Simulation summary

At the vdW-DF-cx level, δ-Sb2Te (+0.75% equibiaxial strain in (10-10)) shows a density of states within about 0.2 eV of the Fermi level of 0.077 states/eV per atom, an energy relative to the unstrained cell of 0.735 meV/atom and a mean in-plane stress, positive in tension of 0.451 GPa.